DFT results

We ran HSE06 on a single O vacancy in the near-interface region of an amorphous SiO2/(-201)-oriented β-Ga2O3 structure (3.7 Å into the β-Ga2O3 layer from interface 1, site with 3 gallium neighbours) (remark: one site in one model; a metastable level; not converged with the cell's size; this method missed its lab check) and found that its E(+1/0) − E_V(β-Ga2O3) is 2.27 eV, its transition level below conduction band of β-Ga2O3 (+1/0) is 1.92 eV, its E(+1/0) − E_V, with E_V of amorphous SiO2 is 3.11 eV and its thermodynamic transition level (+1/0), energy below the conduction band minimum of amorphous SiO2 is 4.36 eV. When W on Ga's site with added H near the interface of amorphous Al2O3 on β-Ga2O3(-201) (7.0 Å into the β-Ga2O3 from interface 1) is calculated with HSE06 (remark: one site in one model; the passivant doesn't stay bonded at the defect; its depth differs with its charge; not checked against measurements), the E(+4/+3) − E_V(β-Ga2O3) is 1.68 eV, the E(+3/+2) − E_V(β-Ga2O3) is 2.56 eV and the E(+2/+1) − E_V(β-Ga2O3) is 3.58 eV.